Computed values

transition-state theory with Eckart tunneling on PW6B95-D3(BJ)//ωB97X-D3(BJ) run on the gas-phase abstraction SiBr4 + SiCl3 → SiBr3 + SiBrCl3 finished: decadic logarithm of the reaction rate constant in cm³ per molecule per second at 100 °C in the high-pressure limit = -17.5, decadic logarithm of the reaction rate constant in cm³ per molecule per second at 200 °C in the high-pressure limit = -16.8, decadic logarithm of the reaction rate constant in cm³ per molecule per second at 300 °C in the high-pressure limit = -16.4, decadic logarithm of the reaction rate constant in cm³ per molecule per second at 400 °C in the high-pressure limit = -16.1
transition-state theory with Eckart tunneling on PBE0-D3(BJ)//ωB97X-D3(BJ) (ωB97X-V for some structures) run on gas-phase reaction MoOCl4 + Si(OH)2(OSiH3)2 → Mo(OSi(OH)(OSiH3)2)(OH)Cl4, second reactant: a molecular model of a geminal silanol; surface modeled: silica (remark: not checked against measurements) finished: decadic logarithm of the reaction rate constant in cm³ per molecule per second at 100 °C in the high-pressure limit = -27.8, decadic logarithm of the reaction rate constant in cm³ per molecule per second at 200 °C in the high-pressure limit = -25.5, decadic logarithm of the reaction rate constant in cm³ per molecule per second at 300 °C in the high-pressure limit = -23.9, decadic logarithm of the reaction rate constant in cm³ per molecule per second at 400 °C in the high-pressure limit = -22.8
transition-state theory with Eckart tunneling on r2SCAN-D4//ωB97X-D3(BJ) run on gas-phase reaction Ru(C2H5)Cp(CO) + cyclo[NHSiH2NHSiH2] → RuH(cyclo[NSiH2NHSiH2])(C2H5)Cp(CO), second reactant: a molecular model of a silazane ring of two Si; surface modeled: silicon nitride (remark: not checked against measurements; a structure keeps a stray imaginary mode) finished: decadic logarithm of the reaction rate constant in cm³ per molecule per second at 100 °C in the high-pressure limit = -23.1, decadic logarithm of the reaction rate constant in cm³ per molecule per second at 200 °C in the high-pressure limit = -21.5, decadic logarithm of the reaction rate constant in cm³ per molecule per second at 300 °C in the high-pressure limit = -20.4, decadic logarithm of the reaction rate constant in cm³ per molecule per second at 400 °C in the high-pressure limit = -19.6
transition-state theory with Eckart tunneling on r2SCAN-D4//ωB97X-D3(BJ) run on the gas-phase protolysis SiBr4 + HCOOH → SiBr3OCHO + HBr (remark: the same calculation in ωB97M-V missed its lab check on rates; part of the path wasn't followed, so the barrier may be higher) finished: decadic logarithm of the reaction rate constant in cm³ per molecule per second at 100 °C in the high-pressure limit = -23.9, decadic logarithm of the reaction rate constant in cm³ per molecule per second at 200 °C in the high-pressure limit = -21.9, decadic logarithm of the reaction rate constant in cm³ per molecule per second at 300 °C in the high-pressure limit = -20.6, decadic logarithm of the reaction rate constant in cm³ per molecule per second at 400 °C in the high-pressure limit = -19.7
transition-state theory with Eckart tunneling on r2SCAN-D4//ωB97X-D3(BJ) run on gas-phase ligand exchange IrCp(CO)2 + AlCl3 → IrCl(CO)2 + AlCpCl2 (remark: not checked against measurements; in ωB97M-V at 300 °C it's limited by the products' separation, so only an upper bound; one step's saddle wasn't found in DFT; the pair may be trapped as a complex) finished: decadic logarithm of the reaction rate constant in cm³ per molecule per second at 100 °C in the high-pressure limit = -26.7, decadic logarithm of the reaction rate constant in cm³ per molecule per second at 200 °C in the high-pressure limit = -22.7, decadic logarithm of the reaction rate constant in cm³ per molecule per second at 300 °C in the high-pressure limit = -20.1, decadic logarithm of the reaction rate constant in cm³ per molecule per second at 400 °C in the high-pressure limit = -18.3
transition-state theory with Eckart tunneling on PBE0-D3(BJ)//ωB97X-D3(BJ) run on homogeneous gas reaction in which MoF6 and Al(CH3)3 swap ligands to yield Mo(CH3)F5 and Al(CH3)2F (remark: not checked against measurements) finished: decadic logarithm of the reaction rate constant in cm³ per molecule per second at 100 °C in the high-pressure limit = -15.2, decadic logarithm of the reaction rate constant in cm³ per molecule per second at 200 °C in the high-pressure limit = -15.0, decadic logarithm of the reaction rate constant in cm³ per molecule per second at 300 °C in the high-pressure limit = -14.8, decadic logarithm of the reaction rate constant in cm³ per molecule per second at 400 °C in the high-pressure limit = -14.7
transition-state theory with Eckart tunneling on PBE0-D3(BJ)//ωB97X-D3(BJ) run on homogeneous gas reaction in which TiF4 and SiH2Cl2 swap ligands to yield TiClF3 and SiH2ClF (remark: not checked against measurements) finished: decadic logarithm of the reaction rate constant in cm³ per molecule per second at 100 °C in the high-pressure limit = -23.5, decadic logarithm of the reaction rate constant in cm³ per molecule per second at 200 °C in the high-pressure limit = -21.6, decadic logarithm of the reaction rate constant in cm³ per molecule per second at 300 °C in the high-pressure limit = -20.2, decadic logarithm of the reaction rate constant in cm³ per molecule per second at 400 °C in the high-pressure limit = -19.3
transition-state theory with Eckart tunneling on PW6B95-D3(BJ)//ωB97X-D3(BJ) run on gas-phase abstraction Pt(MeCp)(CH3)3 + OH → Pt(cyclo[C(CH2)CHCHCHCH])(CH3)3 + H2O (remark: not checked against measurements) finished: decadic logarithm of the reaction rate constant in cm³ per molecule per second at 100 °C in the high-pressure limit = -12.2, decadic logarithm of the reaction rate constant in cm³ per molecule per second at 200 °C in the high-pressure limit = -12.4, decadic logarithm of the reaction rate constant in cm³ per molecule per second at 300 °C in the high-pressure limit = -12.5, decadic logarithm of the reaction rate constant in cm³ per molecule per second at 400 °C in the high-pressure limit = -12.6
transition-state theory with Eckart tunneling on PW6B95-D3(BJ)//ωB97X-D3(BJ) run on gas-phase abstraction Ru(PhEt)(chd) + H → Ru(cyclo[C(CH2CH2)CHCHCHCHCH])(chd) + H2, PhEt: ethylbenzene, chd: 1,3-cyclohexadiene (remark: not checked against measurements) finished: decadic logarithm of the reaction rate constant in cm³ per molecule per second at 100 °C in the high-pressure limit = -15.0, decadic logarithm of the reaction rate constant in cm³ per molecule per second at 200 °C in the high-pressure limit = -14.2, decadic logarithm of the reaction rate constant in cm³ per molecule per second at 300 °C in the high-pressure limit = -13.6, decadic logarithm of the reaction rate constant in cm³ per molecule per second at 400 °C in the high-pressure limit = -13.1
transition-state theory with Eckart tunneling on PW6B95-D3(BJ)//ωB97X-D3(BJ) run on gas-phase reaction between RhCl(PF3)2 and atomic H yielding Rh(PF3)2 and HCl by abstraction (remark: not checked against measurements; in ωB97M-V at 300 °C it's limited by collisions, so only an upper bound; part of the path wasn't followed, so the barrier may be higher; overstated, as the saddle lies below the reactants) finished: decadic logarithm of the reaction rate constant in cm³ per molecule per second at 100 °C in the high-pressure limit = -8.7, decadic logarithm of the reaction rate constant in cm³ per molecule per second at 200 °C in the high-pressure limit = -8.6, decadic logarithm of the reaction rate constant in cm³ per molecule per second at 300 °C in the high-pressure limit = -8.6, decadic logarithm of the reaction rate constant in cm³ per molecule per second at 400 °C in the high-pressure limit = -8.5
transition-state theory with Eckart tunneling on CCSD(T)//ωB97X-D3(BJ) run on gas-phase addition pathway from WO2Cl2 + HCl to WO(OH)Cl3 (remark: not checked against measurements; part of the path wasn't followed, so the barrier may be higher; may be far slower at low pressure; its basis overbinds saddles with such heavy atoms, so the barrier is probably too low) finished: decadic logarithm of the reaction rate constant in cm³ per molecule per second at 100 °C in the high-pressure limit = -19.6, decadic logarithm of the reaction rate constant in cm³ per molecule per second at 200 °C in the high-pressure limit = -18.3, decadic logarithm of the reaction rate constant in cm³ per molecule per second at 300 °C in the high-pressure limit = -17.4, decadic logarithm of the reaction rate constant in cm³ per molecule per second at 400 °C in the high-pressure limit = -16.8
transition-state theory with Eckart tunneling on ωB97M-V//ωB97X-D3(BJ) run on the gas-phase protolysis Rh(CH2CHCH2)(CO)2 + N2H4 → Rh(NH2NH)(CO)2 + CH3CHCH2 (remark: this method missed its lab check on rates) finished: decadic logarithm of the reaction rate constant in cm³ per molecule per second at 100 °C in the high-pressure limit = -25.7, decadic logarithm of the reaction rate constant in cm³ per molecule per second at 200 °C in the high-pressure limit = -23.4, decadic logarithm of the reaction rate constant in cm³ per molecule per second at 300 °C in the high-pressure limit = -21.8, decadic logarithm of the reaction rate constant in cm³ per molecule per second at 400 °C in the high-pressure limit = -20.7